{"formula": "a C dangling bond (backed by three C, a C on a Si site of the top layer) with added OH near the interface of SiO2 on the polar faces of 4H-SiC (model 4)", "case": "1.1 Å into the 4H-SiC from interface 1, the Si face, (0001), of 4H-SiC against SiO2", "xc": "HSE06", "remark": "one site in one model; the site was built around H, so may be tight; a lower structure may be missing; not checked against measurements", "passivation reaction energy (negative if exothermic) exchanging atoms with O2 molecules and H2 molecules (Fermi level at mid-gap of 4H-SiC) [eV]": -3.29, "passivation reaction energy (negative if exothermic) from H2O, releasing 1/2 H2 (Fermi level at mid-gap of 4H-SiC) [eV]": -0.68}
{"formula": "a Si dangling bond (backed by two N and one O) with added OH near the interface of Si2N2O on Si(001)", "case": "3.5 Å into the amorphous Si2N2O from interface 1", "xc": "HISS", "remark": "one site in one model; the site was built around H, so may be tight; a lower structure may be missing; not checked against measurements", "passivation reaction energy (negative if exothermic) exchanging atoms with O2 molecules and H2 molecules (Fermi level at mid-gap of Si) [eV]": -5.44, "energy change on passivation by H2O, giving off 1/2 H2, with the Fermi level at the centre of the silicon band gap (negative if energy is released) [eV]": -2.68}
{"formula": "Ga dangling bond (backed by three N) with added OH near the interface of SiO2 on the polar faces of GaN", "case": "0.7 Å inside GaN from interface 1, SiO2/GaN on the (0001) Ga face", "xc": "r²SCAN", "remark": "one site in one model; the site was built around H, so may be tight; a lower structure may be missing; the defect moves or rebonds away from this site; not checked against measurements", "passivation reaction energy (negative if exothermic) exchanging atoms with O2 molecules and H2 molecules (Fermi level at mid-gap of GaN) [eV]": -3.68, "passivation reaction energy (negative if exothermic) from H2O, releasing 1/2 H2 (Fermi level at mid-gap of GaN) [eV]": -1.20}
{"formula": "Si dangling bond (backed by two Ge and one O) with added OH near the interface of HfO2/SiO2 on Si0.75Ge0.25(001) strained to Si", "case": "lower Si0.75Ge0.25 (001) face against SiO2, interface 4, 0.4 Å into Si0.75Ge0.25", "xc": "HISS", "remark": "one site in one model; the site was built around H, so may be tight; a lower structure may be missing; not checked against measurements", "passivation reaction energy (negative if exothermic) exchanging atoms with O2 molecules and H2 molecules (Fermi level at mid-gap of Si0.75Ge0.25) [eV]": -5.06, "passivation reaction energy (negative if exothermic) from H2O, releasing 1/2 H2 (Fermi level at mid-gap of Si0.75Ge0.25) [eV]": -2.30}
{"formula": "Si4O5N2/Si(001)", "case": "Si dangling bond (backed by three Si, a model of the Pb1 centre) with added OH near the interface, located in Si, interface 2 at a distance of 1.1 Å", "xc": "HISS", "remark": "one site in one model; the site was built around H, so may be tight; a lower structure may be missing; not checked against measurements", "passivation reaction energy (negative if exothermic) exchanging atoms with O2 molecules and H2 molecules (Fermi level at mid-gap of Si) [eV]": -3.97, "energy change on passivation by H2O, giving off 1/2 H2, with the Fermi level at the centre of the silicon band gap (negative if energy is released) [eV]": -1.21}
{"formula": "a Si dangling bond (backed by three O) with added OH near the interface of SiO2 on Si0.75Ge0.25(110) strained to Si", "case": "4.3 Å into the amorphous SiO2 from interface 2", "xc": "HISS", "remark": "one site in one model; the site was built around H, so may be tight; a lower structure may be missing; not checked against measurements", "passivation reaction energy (negative if exothermic) exchanging atoms with O2 molecules and H2 molecules (Fermi level at mid-gap of Si0.75Ge0.25) [eV]": -5.65, "passivation reaction energy (negative if exothermic) from H2O, releasing 1/2 H2 (Fermi level at mid-gap of Si0.75Ge0.25) [eV]": -2.89}
{"formula": "Ge dangling bond (backed by two Ge and one O) with added OH near the interface of Al2O3 on Ge(001)", "case": "0.8 Å deep in Ge, interface 1, top Al2O3/Ge(001) interface", "xc": "r²SCAN", "remark": "one site in one model; the site was built around H, so may be tight; a lower structure may be missing; the passivant also bonds to other atoms; not checked against measurements", "passivation reaction energy (negative if exothermic) exchanging atoms with O2 molecules and H2 molecules (Fermi level at mid-gap of Ge) [eV]": -3.51, "energy change on passivation by H2O, giving off 1/2 H2, with the Fermi level at the centre of the germanium band gap (negative if energy is released) [eV]": -1.03}